Computed values

We ran SevenNet-l3i5 (machine-learned potential) on a neutral H vacancy (VH) in trigonal Cs3H2F [P-3m1] (24 atoms per supercell, pure elements as reference) and found that its E_f is 0.0 eV. We ran GGA-PBEsol on a neutral W-on-Ta antisite defect (WTa) (site 3 of 3) in monoclinic Ti5Ta5W2 [C2/m] (36 atoms per supercell, pure elements as reference) and found that its E_f is -0.2 eV. When a neutral C vacancy (VC) (site 1 of 4) in orthorhombic Ta2TiC3 [Pmmm] (48 atoms per supercell, pure elements as reference) is calculated with r²SCAN, the E_f is 0.9 eV. When a neutral Al vacancy (site 4 of 4) in SrAl6HfO12 [C2] (40-atom cell, from the pure elements) is calculated with HSE06, the E_f is 11.0 eV. When a neutral Ba-on-Bi antisite in BaAgBiS3 [P21/m] (24-atom cell, from the pure elements) is calculated with r2SCAN+D3(BJ)-ATM, the E_f is -2.8 eV. We ran r2SCAN+D3(BJ) on a neutral H vacancy (VH) in hexagonal KHBr2 [P63/mmc] (32 atoms per supercell, pure elements as reference) (remark: doubtful: it includes the strain energy of another functional's geometry) and found that its E_f is 1.2 eV. When a neutral P vacancy (next to 2 Nb and 4 Ta) in Ta3Nb3AsP5 [Cm] (36-atom cell, from the pure elements) is calculated with LDA (remark: doubtful: it includes the strain energy of another functional's geometry), the E_f is 4.9 eV. We ran r²SCAN on a neutral Ti vacancy (VTi) in orthorhombic ordered Hf0.75Ti0.25C [Pmmm] (32 atoms per supercell, pure elements as reference) and found that its E_f is 8.9 eV. When a neutral Ag vacancy (VAg) (11-fold site) in trigonal La4Au2Ag3 [P-3m1] (36 atoms per supercell, pure elements as reference) is calculated with GGA-PBEsol, the E_f is 0.7 eV. We ran r²SCAN on a neutral native Ru interstitial (Ru(i)) in rhombohedral Ta2RuCoSi2 [R-3m] (24 atoms per supercell, pure elements as reference) and found that its E_f is -2.1 eV. We ran HSE06 on a neutral Br vacancy (VBr) (site 2 of 2) in monoclinic Cu2HgBr3I [Cm] (35 atoms per supercell, pure elements as reference) (remark: doubtful: it includes the strain energy of another functional's geometry) and found that its E_f is 2.3 eV. When a neutral P-on-As antisite defect (PAs) in monoclinic ordered NbAs0.25P0.75 [Pc] (32 atoms per supercell, pure elements as reference) is calculated with GGA-PBEsol, the E_f is -0.8 eV. When a neutral O vacancy (VO) in cubic Sc6In2O [Fm-3m] (36 atoms per supercell, pure elements as reference) is calculated with SevenNet-l3i5 (machine-learned potential), the E_f is 6.7 eV. When a neutral Sb vacancy (VSb) (4-fold site) in tetragonal La2Pd4AuSb3 [P-4m2] (30 atoms per supercell, pure elements as reference) is calculated with r²SCAN (remark: doubtful: it includes the strain energy of another functional's geometry), the E_f is 2.0 eV. We ran r²SCAN on a neutral Mg vacancy (VMg) (site 2 of 2) in trigonal ordered Mg2Sn0.5Si0.5O4 [P3m1] (42 atoms per supercell, pure elements as reference) and found that its E_f is 10.9 eV. We ran PET-OMAD-S (machine-learned potential) on a neutral He interstitial (He(i)) in cubic AlF3 [Pm-3m] (64-atom supercell, Al-rich conditions) and found that its E_f is 0.3 eV.